Within DFT (r2SCAN), an O atom (bonded to 2 Ga and 1 Zn; 3.07 Å from the defect) at an O vacancy (charge 0; the missing O was bonded to 2 Ga and 1 Zn; nearest metals Ga at 1.2 Å, Ga at 1.7 Å, Zn at 2.7 Å, Ga at 3.1 Å and Zn at 3.3 Å) in gallium zinc oxide (amorphous, 1 Ga per 1 Zn) (remark: not checked against measurements; a learned potential made the glass; with the core hole its sign may differ) is found to have an O 1s binding energy shift in the initial-state approximation, relative to the O mean in the pristine film of -0.27 eV and an initial-state O 1s core-level binding energy shift relative to the same atom in the defect-free structure of -0.12 eV. Within DFT (r2SCAN), an O atom (bonded to 4 Zn; 2.65 Å from the defect) at an O vacancy with one H 3.5 Å away (charge -1; as H on metal; the missing O was bonded to 1 In and 3 Zn; the metals nearest to the vacant site are In at 1.6 Å, Zn at 1.9 Å, Zn at 2.6 Å, Zn at 2.6 Å and Zn at 3.0 Å) in indium zinc oxide (amorphous, 1 In per 5 Zn) (remark: not checked against measurements; a learned potential made the glass; metals trap two of the electrons, and in HSE06 such forms are almost never as stable as charge +1; includes a lasting rearrangement of the glass; without the cell's charged background, about 0.2 eV higher per unit of positive charge; with the core hole its sign may differ) is found to have an O 1s binding energy shift in the initial-state approximation, relative to the O mean in the pristine film of 0.49 eV and an initial-state O 1s core-level binding energy shift relative to the same atom in the defect-free structure of 0.46 eV. An O atom (bonded to 2 Ga and 2 Zn; to 2 Ga and 1 Zn without the defect; 2.92 Å from the defect) at interstitial H (charge +1; as a hydroxyl; nearest metals Ga at 2.3 Å, Zn at 2.6 Å, Zn at 2.6 Å, Ga at 3.0 Å and Zn at 3.3 Å) in amorphous Ga-Zn oxide (Ga:Zn = 2:1) was studied in DFT (r2SCAN) (remark: not checked against measurements; a learned potential made the glass; without the cell's charged background, about 0.2 eV higher per unit of positive charge; with the core hole its sign may differ), where its O 1s binding energy shift in the initial-state approximation, relative to the O mean in the pristine film equals 0.32 eV and its initial-state O 1s core-level binding energy shift relative to the same atom in the defect-free structure equals 0.09 eV. Within DFT (r2SCAN), an O atom (bonded to 2 Ga and 1 Zn; 3.44 Å from the defect) at an O vacancy holding one H (charge -1; as H on metal; the missing O was bonded to 3 Ga and 1 Zn; nearest metals Ga at 1.6 Å, Ga at 1.7 Å, Ga at 2.3 Å, Zn at 2.6 Å and Ga at 3.4 Å) in gallium zinc oxide (amorphous, 5 Ga per 1 Zn) (remark: not checked against measurements; a learned potential made the glass; metals trap two of the electrons; without the cell's charged background, about 0.2 eV higher per unit of positive charge; with the core hole its sign may differ) is found to have an O 1s binding energy shift in the initial-state approximation, relative to the O mean in the pristine film of 0.03 eV and an initial-state O 1s core-level binding energy shift relative to the same atom in the defect-free structure of 0.12 eV. Within DFT (r2SCAN), an O atom (bonded to 2 Ga and 1 Zn; 2.51 Å from the defect) at an O vacancy holding two H (charge 0; as two H on metals; the missing O was bonded to 1 In, 2 Ga and 1 Zn; nearest metals Ga at 2.0 Å, Ga at 2.2 Å, In at 2.3 Å, Zn at 2.8 Å and Ga at 3.4 Å) in amorphous 2:3:1 indium-gallium-zinc oxide (remark: not checked against measurements; a learned potential made the glass; with the core hole its sign may differ) is found to have an O 1s binding energy shift in the initial-state approximation, relative to the O mean in the pristine film of -0.21 eV and an initial-state O 1s core-level binding energy shift relative to the same atom in the defect-free structure of -0.31 eV. Within DFT (r2SCAN), an O atom (bonded to 1 In and 2 Ga; 2.70 Å from the defect) at an O vacancy (charge +2; the missing O was bonded to 1 In, 1 Ga and 1 Zn; nearest metals Zn at 1.8 Å, In at 2.3 Å, Ga at 2.5 Å, Ga at 3.5 Å and In at 4.0 Å) in low-density non-crystalline InGaZnO$_4$ (mass density 5.24 g/cm³) (remark: not checked against measurements; a learned potential made the glass; includes a lasting rearrangement of the glass; without the cell's charged background, about 0.2 eV higher per unit of positive charge; with the core hole its sign may differ) is found to have an O 1s binding energy shift in the initial-state approximation, relative to the O mean in the pristine film of 0.42 eV and an initial-state O 1s core-level binding energy shift relative to the same atom in the defect-free structure of 0.08 eV. An O atom (bonded to 1 Ga and 3 Zn; 2.93 Å from the defect) at interstitial H (charge -1; as a hydroxyl; nearest metals Zn at 2.3 Å, Zn at 2.3 Å, Zn at 2.4 Å, Zn at 2.4 Å and Zn at 2.5 Å) in amorphous Ga-Zn oxide (Ga:Zn = 1:5) was studied in DFT (r2SCAN) (remark: not checked against measurements; a learned potential made the glass; it may ionize in a larger cell; metals trap two of the electrons, and in HSE06 such forms are almost never as stable as charge +1; includes a lasting rearrangement of the glass; without the cell's charged background, about 0.2 eV higher per unit of positive charge; with the core hole its sign may differ), where its O 1s binding energy shift in the initial-state approximation, relative to the O mean in the pristine film equals -0.07 eV and its initial-state O 1s core-level binding energy shift relative to the same atom in the defect-free structure equals -0.29 eV. Within DFT (r2SCAN), an O atom (neighbours Zn at 1.94 Å (which has 4 O), Zn at 1.95 Å (4 O), In at 2.01 Å (5 O); 2.44 Å from the defect) at an O vacancy holding two H (charge 0; as two H on metals; the missing O was bonded to 1 In and 2 Zn; nearest metals Zn at 2.0 Å, In at 2.1 Å, Zn at 2.3 Å, In at 3.4 Å and In at 3.4 Å) in indium zinc oxide (amorphous, 2 In per 1 Zn) (remark: not checked against measurements; a learned potential made the glass; with the core hole its sign may differ) is found to have an O 1s binding energy shift in the initial-state approximation, relative to the O mean in the pristine film of -0.34 eV and an initial-state O 1s core-level binding energy shift relative to the same atom in the defect-free structure of -0.85 eV. Within DFT (r2SCAN), an O atom (bonded to 2 In and 1 Ga; 3.72 Å from the defect) at interstitial H (charge -1; as a hydroxyl; nearest metals Ga at 2.3 Å, Ga at 2.6 Å, In at 2.6 Å, In at 2.9 Å and Ga at 3.1 Å) in indium gallium oxide (amorphous, 1 In per 1 Ga) (remark: not checked against measurements; a learned potential made the glass; metals trap two of the electrons, and in HSE06 such forms are almost never as stable as charge +1; includes a lasting rearrangement of the glass; without the cell's charged background, about 0.2 eV higher per unit of positive charge; with the core hole its sign may differ) is found to have an O 1s binding energy shift in the initial-state approximation, relative to the O mean in the pristine film of -0.02 eV and an initial-state O 1s core-level binding energy shift relative to the same atom in the defect-free structure of 0.01 eV. Within DFT (r2SCAN), an O atom (bonded to 1 In and 3 Zn; 3.82 Å from the defect) at interstitial H (charge +1; as a hydroxyl; nearest metals Zn at 2.2 Å, Zn at 2.4 Å, Zn at 2.4 Å, Zn at 2.5 Å and Zn at 3.2 Å) in amorphous 2:1:3 indium-gallium-zinc oxide (remark: not checked against measurements; a learned potential made the glass; includes a lasting rearrangement of the glass; without the cell's charged background, about 0.2 eV higher per unit of positive charge; with the core hole its sign may differ) is found to have an O 1s binding energy shift in the initial-state approximation, relative to the O mean in the pristine film of -0.06 eV and an initial-state O 1s core-level binding energy shift relative to the same atom in the defect-free structure of 0.06 eV. Within DFT (r2SCAN), an O atom (bonded to 3 In; 2.95 Å from the defect) at an O vacancy holding one H (charge +1; as H on metal; the missing O was bonded to 1 In, 2 Ga and 1 Zn; nearest metals Ga at 1.9 Å, In at 2.4 Å, Zn at 2.5 Å, Ga at 2.6 Å and Ga at 3.5 Å) in amorphous 3:2:1 indium-gallium-zinc oxide (remark: not checked against measurements; a learned potential made the glass; without the cell's charged background, about 0.2 eV higher per unit of positive charge; with the core hole its sign may differ) is found to have an O 1s binding energy shift in the initial-state approximation, relative to the O mean in the pristine film of -0.08 eV and an initial-state O 1s core-level binding energy shift relative to the same atom in the defect-free structure of -0.14 eV. Within DFT (r2SCAN), an O atom (bonded to 3 Ga; 3.70 Å from the defect) at interstitial H (charge -1; as H on metal; nearest metals Ga at 1.5 Å, In at 2.2 Å, Ga at 2.7 Å, Ga at 3.1 Å and Ga at 3.2 Å) in indium gallium oxide (amorphous, 1 In per 5 Ga) (remark: not checked against measurements; a learned potential made the glass; usually not the lowest form at this charge; without the cell's charged background, about 0.2 eV higher per unit of positive charge; with the core hole its sign may differ) is found to have an O 1s binding energy shift in the initial-state approximation, relative to the O mean in the pristine film of -0.13 eV and an initial-state O 1s core-level binding energy shift relative to the same atom in the defect-free structure of -0.41 eV. An O atom (neighbours Zn at 2.02 Å (which has 4 O), In at 2.05 Å (5 O), In at 2.12 Å (6 O)) in amorphous In-Ga-Zn oxide (In:Ga:Zn = 10:1:1) (defect-free, quenched sample 6) was studied in DFT (r2SCAN) (remark: not checked against measurements; a learned potential made the glass), where its O 1s binding energy shift in the initial-state approximation, relative to the O mean in the pristine film equals 0.02 eV. An O atom (bonded to 2 In and 1 Ga; 3.31 Å from the defect) at interstitial H (charge +1; as a hydroxyl; nearest metals In at 2.4 Å, Zn at 2.5 Å, In at 2.6 Å, In at 2.7 Å and In at 3.0 Å) in amorphous 5:1:6 indium-gallium-zinc oxide was studied in DFT (r2SCAN) (remark: not checked against measurements; a learned potential made the glass; without the cell's charged background, about 0.2 eV higher per unit of positive charge; with the core hole its sign may differ), where its O 1s binding energy shift in the initial-state approximation, relative to the O mean in the pristine film equals 0.20 eV and its initial-state O 1s core-level binding energy shift relative to the same atom in the defect-free structure equals 0.15 eV. Within DFT (r2SCAN), an O atom (bonded to 3 Ga and 1 Zn; 2.63 Å from the defect) at interstitial H (charge -1; as a hydroxyl; nearest metals Ga at 2.4 Å, Ga at 2.7 Å, Ga at 2.7 Å, In at 2.7 Å and In at 2.8 Å) in amorphous 1:3:2 indium-gallium-zinc oxide (remark: not checked against measurements; a learned potential made the glass; metals trap two of the electrons, and in HSE06 such forms are almost never as stable as charge +1; without the cell's charged background, about 0.2 eV higher per unit of positive charge; with the core hole its sign may differ) is found to have an O 1s binding energy shift in the initial-state approximation, relative to the O mean in the pristine film of -0.13 eV and an initial-state O 1s core-level binding energy shift relative to the same atom in the defect-free structure of 0.10 eV. An O atom (bonded to 1 In and 3 Zn; 2.51 Å from the defect) at interstitial H (charge -1; as H on metal; nearest metals Zn at 1.6 Å, Zn at 1.7 Å, In at 2.8 Å, Zn at 2.8 Å and Zn at 3.3 Å) in amorphous In-Zn oxide (In:Zn = 1:2) was studied in DFT (r2SCAN) (remark: not checked against measurements; a learned potential made the glass; usually not the lowest form at this charge; without the cell's charged background, about 0.2 eV higher per unit of positive charge; with the core hole its sign may differ), where its O 1s binding energy shift in the initial-state approximation, relative to the O mean in the pristine film equals -0.09 eV and its initial-state O 1s core-level binding energy shift relative to the same atom in the defect-free structure equals -0.28 eV. An O atom (bonded to 2 In and 2 Ga; 2.33 Å from the defect) at interstitial H (charge +1; as a hydroxyl; nearest metals Ga at 2.5 Å, Ga at 2.5 Å, Ga at 2.8 Å, Ga at 2.8 Å and In at 3.0 Å) in amorphous 1:4:1 indium-gallium-zinc oxide was studied in DFT (r2SCAN) (remark: not checked against measurements; a learned potential made the glass; without the cell's charged background, about 0.2 eV higher per unit of positive charge; with the core hole its sign may differ), where its O 1s binding energy shift in the initial-state approximation, relative to the O mean in the pristine film equals 0.18 eV and its initial-state O 1s core-level binding energy shift relative to the same atom in the defect-free structure equals 0.10 eV. An O atom (bonded to 2 In and 1 Ga; 3.94 Å from the defect) at interstitial H (charge +1; as a hydroxyl; nearest metals In at 2.5 Å, In at 2.5 Å, In at 2.7 Å, Ga at 2.7 Å and Ga at 2.7 Å) in indium gallium oxide (amorphous, 1 In per 2 Ga) was studied in DFT (r2SCAN) (remark: not checked against measurements; a learned potential made the glass; without the cell's charged background, about 0.2 eV higher per unit of positive charge; with the core hole its sign may differ), where its O 1s binding energy shift in the initial-state approximation, relative to the O mean in the pristine film equals -0.48 eV and its initial-state O 1s core-level binding energy shift relative to the same atom in the defect-free structure equals -0.08 eV. Within DFT (r2SCAN), an O atom (bonded to 4 In; 3.32 Å from the defect) at interstitial H (charge +1; as a hydroxyl; nearest metals In at 2.5 Å, In at 2.6 Å, In at 2.7 Å, In at 2.8 Å and In at 3.2 Å) in amorphous In-Zn oxide (In:Zn = 5:1) (remark: not checked against measurements; a learned potential made the glass; without the cell's charged background, about 0.2 eV higher per unit of positive charge; with the core hole its sign may differ) is found to have an O 1s binding energy shift in the initial-state approximation, relative to the O mean in the pristine film of 0.08 eV and an initial-state O 1s core-level binding energy shift relative to the same atom in the defect-free structure of 0.13 eV. An O atom (bonded to 2 In and 1 Ga; to 3 In and 1 Ga without the defect; 3.41 Å from the defect) at an O vacancy (charge +2; the missing O was bonded to 3 In and 2 Zn; nearest metals In at 2.3 Å, Zn at 2.5 Å, In at 2.5 Å, Zn at 2.5 Å and In at 2.6 Å) in amorphous 4:1:1 indium-gallium-zinc oxide was studied in DFT (r2SCAN) (remark: not checked against measurements; a learned potential made the glass; includes a lasting rearrangement of the glass; without the cell's charged background, about 0.2 eV higher per unit of positive charge; with the core hole its sign may differ), where its O 1s binding energy shift in the initial-state approximation, relative to the O mean in the pristine film equals 0.38 eV and its initial-state O 1s core-level binding energy shift relative to the same atom in the defect-free structure equals -0.12 eV. An O atom (bonded to 1 In and 2 Ga; 2.95 Å from the defect) at two interstitial H from a split H2 (charge 0; as one H on metal and a hydroxyl; the metals nearest to either H are Zn at 1.6 Å, Zn at 2.5 Å, In at 2.6 Å, In at 2.6 Å and In at 2.8 Å) in amorphous 1:1:2 indium-gallium-zinc oxide was studied in DFT (r2SCAN) (remark: not checked against measurements; a learned potential made the glass; with the core hole its sign may differ), where its O 1s binding energy shift in the initial-state approximation, relative to the O mean in the pristine film equals -0.28 eV and its initial-state O 1s core-level binding energy shift relative to the same atom in the defect-free structure equals 0.14 eV. An O atom (bonded to 2 Ga; 3.88 Å from the defect) at interstitial H (charge -1; as H on metal; nearest metals Ga at 1.5 Å, Ga at 2.6 Å, Ga at 3.4 Å, Ga at 3.4 Å and Ga at 3.5 Å) in am-Ga$_2$O$_3$ was studied in DFT (r2SCAN) (remark: not checked against measurements; a learned potential made the glass; usually not the lowest form at this charge; without the cell's charged background, about 0.2 eV higher per unit of positive charge; with the core hole its sign may differ), where its O 1s binding energy shift in the initial-state approximation, relative to the O mean in the pristine film equals -1.07 eV and its initial-state O 1s core-level binding energy shift relative to the same atom in the defect-free structure equals 0.01 eV. Within DFT (r2SCAN), an O atom (bonded to 3 In; 2.53 Å from the defect) at an O vacancy (charge +2; the missing O was bonded to 2 In and 2 Zn; nearest metals Zn at 2.1 Å, Zn at 2.2 Å, In at 2.3 Å, In at 2.8 Å and In at 3.3 Å) in indium zinc oxide (amorphous, 1 In per 1 Zn) (remark: not checked against measurements; a learned potential made the glass; without the cell's charged background, about 0.2 eV higher per unit of positive charge; with the core hole its sign may differ) is found to have an O 1s binding energy shift in the initial-state approximation, relative to the O mean in the pristine film of -0.01 eV and an initial-state O 1s core-level binding energy shift relative to the same atom in the defect-free structure of 0.45 eV. Within DFT (r2SCAN), an O atom (bonded to 2 In and 1 Ga; 2.41 Å from the defect) at an O vacancy (charge +2; the missing O was bonded to 3 In; nearest metals In at 2.5 Å, In at 2.6 Å, In at 2.9 Å, Ga at 3.1 Å and In at 3.2 Å) in indium gallium oxide (amorphous, 3 In per 1 Ga) (remark: not checked against measurements; a learned potential made the glass; includes a lasting rearrangement of the glass; without the cell's charged background, about 0.2 eV higher per unit of positive charge; with the core hole its sign may differ) is found to have an O 1s binding energy shift in the initial-state approximation, relative to the O mean in the pristine film of 0.43 eV and an initial-state O 1s core-level binding energy shift relative to the same atom in the defect-free structure of 0.23 eV. Within DFT (r2SCAN), an O atom (bonded to 2 In and 1 Zn; 3.59 Å from the defect) at an O vacancy holding two H (charge +2; as one H on metal and a hydroxyl; the missing O was bonded to 2 In and 2 Zn; nearest metals In at 1.9 Å, Zn at 2.1 Å, Zn at 2.2 Å, In at 2.6 Å and Zn at 3.7 Å) in amorphous 5:1:3 indium-gallium-zinc oxide (remark: not checked against measurements; a learned potential made the glass; without the cell's charged background, about 0.2 eV higher per unit of positive charge; with the core hole its sign may differ) is found to have an O 1s binding energy shift in the initial-state approximation, relative to the O mean in the pristine film of -0.05 eV and an initial-state O 1s core-level binding energy shift relative to the same atom in the defect-free structure of 0.06 eV. Within DFT (r2SCAN), an O atom (bonded to 1 In, 1 Ga and 1 Zn; 3.24 Å from the defect) at interstitial H (charge -1; as H on metal; nearest metals Zn at 1.6 Å, Zn at 1.8 Å, Zn at 2.7 Å, Zn at 3.0 Å and Ga at 3.1 Å) in amorphous 1:1:4 indium-gallium-zinc oxide (remark: not checked against measurements; a learned potential made the glass; usually not the lowest form at this charge; without the cell's charged background, about 0.2 eV higher per unit of positive charge; with the core hole its sign may differ) is found to have an O 1s binding energy shift in the initial-state approximation, relative to the O mean in the pristine film of -0.03 eV and an initial-state O 1s core-level binding energy shift relative to the same atom in the defect-free structure of 0.05 eV. An O atom (bonded to 2 In and 2 Zn; 3.85 Å from the defect) at interstitial H (charge +1; as a hydroxyl; nearest metals Zn at 2.2 Å, Zn at 2.5 Å, In at 2.7 Å, In at 2.8 Å and Zn at 2.8 Å) in indium zinc oxide (amorphous, 1 In per 3 Zn) was studied in DFT (r2SCAN) (remark: not checked against measurements; a learned potential made the glass; without the cell's charged background, about 0.2 eV higher per unit of positive charge; with the core hole its sign may differ), where its O 1s binding energy shift in the initial-state approximation, relative to the O mean in the pristine film equals 0.38 eV and its initial-state O 1s core-level binding energy shift relative to the same atom in the defect-free structure equals 0.23 eV. Within DFT (r2SCAN), an O atom (bonded to 1 Ga and 2 Zn; 3.71 Å from the defect) at interstitial H (charge -1; as a hydroxyl; nearest metals Ga at 2.5 Å, Zn at 2.6 Å, Ga at 2.7 Å, Zn at 2.7 Å and Zn at 2.7 Å) in gallium zinc oxide (amorphous, 1 Ga per 2 Zn) (remark: not checked against measurements; a learned potential made the glass; metals trap two of the electrons, and in HSE06 such forms are almost never as stable as charge +1; without the cell's charged background, about 0.2 eV higher per unit of positive charge; with the core hole its sign may differ) is found to have an O 1s binding energy shift in the initial-state approximation, relative to the O mean in the pristine film of -0.51 eV and an initial-state O 1s core-level binding energy shift relative to the same atom in the defect-free structure of 0.04 eV. An O atom (bonded to 1 Ga and 2 Zn; to 1 Ga and 3 Zn without the defect; 3.34 Å from the defect) at an O vacancy (charge +2; the missing O was bonded to 1 In, 2 Ga and 1 Zn; nearest metals Ga at 2.1 Å, Ga at 2.3 Å, In at 2.7 Å, Ga at 3.0 Å and Zn at 3.0 Å) in amorphous 2:1:1 indium-gallium-zinc oxide was studied in DFT (r2SCAN) (remark: not checked against measurements; a learned potential made the glass; includes a lasting rearrangement of the glass; without the cell's charged background, about 0.2 eV higher per unit of positive charge; with the core hole its sign may differ), where its O 1s binding energy shift in the initial-state approximation, relative to the O mean in the pristine film equals -0.19 eV and its initial-state O 1s core-level binding energy shift relative to the same atom in the defect-free structure equals -0.07 eV. An O atom (bonded to 1 In and 2 Ga; 3.30 Å from the defect) at interstitial H (charge +1; as a hydroxyl; nearest metals In at 2.5 Å, In at 2.7 Å, In at 2.7 Å, In at 2.8 Å and In at 2.9 Å) in indium gallium oxide (amorphous, 2 In per 1 Ga) was studied in DFT (r2SCAN) (remark: not checked against measurements; a learned potential made the glass; without the cell's charged background, about 0.2 eV higher per unit of positive charge; with the core hole its sign may differ), where its O 1s binding energy shift in the initial-state approximation, relative to the O mean in the pristine film equals 0.46 eV and its initial-state O 1s core-level binding energy shift relative to the same atom in the defect-free structure equals 0.10 eV. An O atom (bonded to 1 Ga and 2 Zn; to 1 Ga and 3 Zn without the defect; 3.41 Å from the defect) at interstitial H (charge +1; as a hydroxyl; nearest metals Zn at 2.4 Å, Zn at 2.4 Å, Zn at 2.6 Å, Ga at 2.8 Å and Zn at 2.8 Å) in amorphous 1:3:6 indium-gallium-zinc oxide was studied in DFT (r2SCAN) (remark: not checked against measurements; a learned potential made the glass; includes a lasting rearrangement of the glass; without the cell's charged background, about 0.2 eV higher per unit of positive charge; with the core hole its sign may differ), where its O 1s binding energy shift in the initial-state approximation, relative to the O mean in the pristine film equals -0.30 eV and its initial-state O 1s core-level binding energy shift relative to the same atom in the defect-free structure equals -0.70 eV.